First-principles data

C9H11N3O3S2 [P-1] by r2SCAN+rVV10 => Bader volume averaged over C sites 9.8 Å3, Bader volume averaged over H sites 5.5 Å3, Bader volume averaged over O sites 17.7 Å3, Bader volume averaged over N sites 13.8 Å3, Bader volume averaged over S sites 10.3 Å3
KAlVF6 [Imma] by r2SCAN+U => Bader volume averaged over K sites 23.1 Å3, Bader volume averaged over Al sites 2.9 Å3, Bader volume averaged over V sites 10.5 Å3, Bader volume averaged over F sites 14.7 Å3
Ca2Au3Ga5 [Ibam] by DFT-r2SCAN => ρλ along the worst axis 20.0 ×10⁻¹⁶ Ω m²
Y3Pd7Ag2 [R-3m] by DFT-r2SCAN => electron occupation of the 4d subshell per yttrium atom 1.8, Y 4d-band center vs. E_F (occupied states) -2.63 eV, electron occupation of the 4d subshell per palladium atom 9.3, Pd 4d-band center vs. E_F (occupied states) -2.94 eV, electron occupation of the 4d subshell per silver atom 9.8, Ag 4d-band center vs. E_F (occupied states) -5.11 eV
ScMg2Zr4 [Cmmm] by DFT-r2SCAN => imaginary part of the interband dielectric function at 3 eV 13, imaginary part of the interband dielectric function at 5 eV 5.6
Fr2VOF4·H2O [C2/c] by r2SCAN+U => fully spin-polarised energy range at the top of the valence band 2.52 eV, opposite-spin conduction band edge above the CBM 0.76 eV
MnTl2SnPo4 [I-42m] by r2SCAN+rVV10 => electron occupation of the 5s subshell per tin atom 1.5, Sn 5s-band center vs. VBM (occupied states) -7.52 eV, electron occupation of the 5p subshell per tin atom 2.3, Sn 5p-band center vs. VBM (occupied states) -3.77 eV, electron occupation of the 6p subshell per polonium atom 4.3, Po 6p-band center vs. VBM (occupied states) -2.09 eV
BaPt(SO4)2 [C2/m] by DFT-r2SCAN => incompressibility 32 GPa
TaVGe4 [C2/m] by DFT-r2SCAN => absorption cross section per particle volume (C_abs/V) for a small sphere immersed in water, 400 to 700 nm 9.1 μm²/μm³, absorption cross section per particle volume (C_abs/V) for a small sphere immersed in water, 700 to 1350 nm 4.3 μm²/μm³
EuGa2 [Imma] by DFT-r2SCAN => local magnetic moment on Eu 6.83 μB
Sr2Ni3Si2 [Pmma] by DFT-r2SCAN => NN Ni–Si separation 2.25 Å, NN Sr–Ni separation 2.88 Å, NN Sr–Si separation 3.23 Å
SrZnF4 [P21/c] by DFT-HSE06 => computed smallest valence-to-conduction band separation at the same k-point 6.97 eV, computed fundamental gap including spin–orbit effects 6.96 eV